With r2SCAN+U, we obtain for the (11-2) surface of ZnNiP4O12 [C2/c] (remark: may be polar) a surface energy of 0.9 J/m². With r2SCAN meta-GGA, we obtain for the (112) tetragonal CdSiN2 surface [I-42d] (remark: may be polar) a surface energy of 2.3 J/m². Calculations on the (0001) rhombohedral Ga3Co6Mn6Ge surface [R3m] with r2SCAN meta-GGA yield a surface energy of 2.0 J/m². With r2SCAN meta-GGA, we obtain for the (110) cubic InPtGe surface [F-43m] a surface energy of 0.9 J/m². Calculations on the (0001) surface of hexagonal MnPtGa [P63/mmc] with r2SCAN meta-GGA yield a surface energy of 1.2 J/m². With r2SCAN+rVV10, we obtain for the (103) tetragonal ZnMoTi2 surface [P4/mmm] a surface energy of 2.4 J/m². Calculations on the (103) tetragonal Ga2CoMn surface [P4/mmm] with r2SCAN meta-GGA yield a surface energy of 1.4 J/m². With r2SCAN meta-GGA, we obtain for the (311) surface of δ-TaN [Fm-3m] (remark: perhaps lowered by a distortion) a surface energy of 1.2 J/m². With r2SCAN meta-GGA, we obtain for a (111) slab of cubic nickel disilicide (NiSi2) [Fm-3m] (no spin) a surface energy of 1.1 J/m². Calculations on the (20-21) langasite-type barium tantalum gallium silicate surface with r2SCAN meta-GGA (remark: may be polar) yield a surface energy of 1.2 J/m². Calculations on the (001) tetragonal Al4RhCaSi2 surface [P4/mmm] with r2SCAN meta-GGA yield a surface energy of 0.9 J/m². Calculations on the (101) orthorhombic Y2PbTe4 surface [Pnma] with r2SCAN meta-GGA yield a surface energy of 0.4 J/m².